Calculations on IrW2N (space group P-6m2) with r2SCAN yield a magnetization M of 0.0 μB per atom. With r2SCAN, we obtain for In13Ni6Li (space group I-4m2) a magnetization M of 0.0 μB per atom. Calculations on AlZnCdAsSe2 (space group P2) with r2SCAN yield a magnetization M of 0.0 μB per atom. Calculations on LiBe2BO4 (space group I-42m) with r2SCAN yield a magnetization M of 0.0 μB per atom. With r²SCAN+rVV10, we obtain for NaSH (space group P4/nmm) a magnetization M of 0.0 μB per atom. Calculations on NbTi3C2N2 (space group R-3m) with r2SCAN yield a magnetization M of 0.0 μB per atom. Calculations on Ti3O3N2 (space group Cmcm) with r2SCAN yield a magnetization M of 0.0 μB per atom. With r2SCAN, we obtain for Pt2Mn9B8 (space group Immm) a magnetization M of 0.4 μB per atom. Calculations on Pt7Mg4Y17Pr6 (space group P6_3mc) with PBEsol (remark: 4f moments left out) yield a magnetization M of 0.0 μB per atom. Calculations on InCuSe2 (space group Pbam) with r²SCAN+rVV10 yield a magnetization M of 0.0 μB per atom. With r²SCAN+U, we obtain for Rb2CrO4 (space group Fddd) a magnetization M of 0.0 μB per atom. With HSE06+D3, we obtain for HfAg2Cl6 (space group R-3) a magnetization M of 0.0 μB per atom. With r²SCAN+rVV10, we obtain for SrLaCrGeO6 (space group F-43m) a magnetization M of 0.0 μB per atom. Calculations on Al5Gd3O12 (space group Ia-3d) with r²SCAN+rVV10 (remark: the magnetic order is undecided) yield a magnetization M of 0.0 μB per atom. Calculations on Ir7Ca4Ge6 (space group Im-3m) with r2SCAN yield a magnetization M of 0.0 μB per atom. Calculations on Ru4WZrLu2 (space group R-3m) with r2SCAN yield a magnetization M of 0.0 μB per atom.